Calculated properties

Compound, Symmetry, Case, lab value, Theory, Remark, Result
CsBaCO₃F, P-6m2, -, -, SevenNet-l3i5 (machine-learned potential), -, energy of formation -2.4 eV/atom
SrCa3S4, P4/mmm, -, -, DFT (LDA), -, volume 23 Å³/atom
AgRhS2, R-3m, -, -, optB88-vdW, -, mean electron mass 0.27 m_e
Pb₃STeSe, C2/m, -, -, vdW-DF-cx, doubtful, hole mass (harmonic mean over directions) 0.130 m_e
Lu₂AsTe, R-3m, -, -, DFT-PBEsol, -, elastic Debye temperature 258.1 K
LiCuGa₂Se₄, I-42m, uniaxial [100] strain of +0.5%, -, DFT-r2SCAN, without LO-TO splitting, top optical phonon 379 cm-1
VO, P4/nmm, +1.5% shear strain between [100] and [001], -, DFT-HSE06, without LO-TO splitting, top optical phonon 556 cm-1
Cs₃RbAu₂As₂, Pm, -, -, DFT-PBEsol, -, transverse speed of sound in a polycrystal 1.040 km/s; elastic Debye temperature 106.8 K
In₄NSb₃, P3m1, -, -, DFT-r2SCAN, -, density of states within about 0.2 eV of the Fermi level 0.164 states/eV per atom
Cu₂CdSiS₂Te₂, C2, -, -, BEEF-vdW, -, bulk modulus 53 GPa
CoMn, Pm-3m, -, -, DFT-r2SCAN, -, net moment 2.0 μB/atom
CaPdO₃, Cmcm, -, -, DFT-r2SCAN, -, elastic Debye temperature 561.6 K
Rh₇Ga, Fm-3m, same cell size and shape as Co₇Ga, -, DFT-r2SCAN, -, lowest optical phonon at the zone centre (negative if imaginary) 157.1 cm⁻¹
BeO, P42/mnm, +0.5% uniaxial strain along [001], -, PET-MAD-S 1.6 (machine-learned potential), -, "energy relative to the unstrained cell 0.217 meV/atom; uniaxial stress, positive in tension 2.030 GPa"
Y₃PdNiCuAl₃, P-6, -, -, DFT-PBEsol, -, volume 19 Å³/atom
A15 V3Ge, Pm-3n, -, -, GAM, -, density of states within about 0.2 eV of the Fermi level 1.498 states/eV per atom
Sn₄SSe₂Te, R3m, -, -, rSCAN, "doubtful: the cells may differ in a second way, such as a distortion that only some of them made, so their differences needn't come from the stated change", calculated band gap 0.3 eV
LuNi₄Ga, F-43m, -, -, HSE12s, -, volume 13 Å³/atom
BaSr2CaSe2S2, P2/m, -, -, DFT-r2SCAN, -, density 4.017 g/cm³; mean distance to the nearest neighbour 3.045 Å; lattice constant a 7.552 Å; lattice constant b 4.393 Å; lattice constant c 7.565 Å; β of the conventional cell 108.8 °
silicon diselenide (SiSe₂), P4₁2₁2, -, "SiSe2 (phase not stated): formation enthalpy -177.6 kJ/mol (single crystal, 298.15 K, fluorine combustion calorimetry)", OFR2, -, energy of formation -0.1 eV/atom
gallium antimonide-I, -, +2% biaxial (001) strain at constant perpendicular cell length, "unstrained GaSb (sphalerite, F-43m): band gap 0.72 eV", DFT-PBEsol, -, calculated band gap 0.0 eV
ScRu₃B₂, P6/mmm, -, -, GAM, -, energy of formation -0.4 eV/atom
Ta₃Nb₃As₃Sb₂P, C2, at a pressure of 6 GPa, -, DFT-r2SCAN, -, longest distance from Nb to its first shell of neighbours 2.713 Å; change in volume -3.350 %
CsCd₂GaSe₄, I-42m, -, -, DFT-r2SCAN, doubtful: two programs disagree under PBEsol, lattice constant c 9.413 Å
L12 TiCo₃, Pm-3m, +2.4% biaxial (110) strain at constant perpendicular cell length, -, PET-OMat-S (machine-learned potential), without LO-TO splitting, top optical phonon 259 cm-1
tetrapalladium sulfide (Pd₄S), P-42₁c, uniaxial [110] strain of +1%, -, DFT-r2SCAN, -, volume 15 Å³/atom
Na2MgZrSe4, P2/m, "+1% biaxial strain in the (010) plane, other dimensions held", -, DFT-PBEsol, doubtful, static permittivity 45
MgCd₂AsClI₂, Pm, -, -, DFT-r2SCAN, -, volume 35 Å³/atom
In4BAs5, R3m, -, -, PET-OMat-S (machine-learned potential), without LO-TO splitting, top optical phonon 580 cm-1
ScBiS3, R3c, +0.8% uniaxial strain along [1-100], -, DFT-HSE06, -, calculated band gap 2.5 eV
Zr₃S₃Se₂Te, Cm, -1.5% biaxial strain parallel to (001), -, r2SCAN+D3(BJ)-ATM, -, volume 25 Å³/atom
GaAl₂BP₄, Pm, -, -, DD-r2SCANH, -, calculated smallest direct gap 1.851 eV